Simulation summary

formula, case, method, remark, result
5-layer stack of MoS2 in AbA BcB CaC AcA BaB stacking, "stacking sequence read from the bottom up, capital letters denote anions", r²SCAN+rVV10, not checked against measurements, valence band maximum relative to the vacuum above (at Γ) -5.486 eV; share of the valence band maximum on layer 1 from the bottom 3 %; share of the valence band maximum on layer 2 from the bottom 20 %; share of the valence band maximum on layer 3 from the bottom 40 %; share of the valence band maximum on layer 4 from the bottom 31 %; share of the valence band maximum on layer 5 from the bottom 6 %
the gas-phase reaction WO2I2 → WOI2 + O, -, a collision-limit estimate on r²SCAN-D4//PBE0-D3(BJ) with Lindemann falloff, not checked against measurements, "log10 of an upper bound on the rate constant in s⁻¹ (300 °C, in 100 Pa of N2) -45.3"
amorphous Al2O3 with 7.2 OH per nm², "dichlorobis(cyclopentadienyl)hafnium adsorbed, 1.11 nm² cell, gas at 10 Pa", transition-state theory on ωB97M-V//r²SCAN+rVV10, not checked against measurements; one patch of a glass that a learned potential made; the slab has a lower form, "log10 of the equilibrium fractional coverage by the intact molecule, ignoring reactions (250 °C) -0.9"
amorphous Ga2O3, "Ga atom (bonded to 5 O; 2.99 Å from the defect) at an O vacancy holding one H (charge -1; as H on metal; the missing O was bonded to 3 Ga; nearest metals Ga at 1.3 Å, Ga at 1.6 Å, Ga at 2.6 Å, Ga at 3.5 Å and Ga at 3.5 Å)", HSE06 on r²SCAN geometries, "such values missed their lab check; a learned potential made the glass; metals trap two of the electrons, and in HSE06 such forms are almost never as stable as charge +1", quadrupole coupling C_Q of ⁷¹Ga 36.9 MHz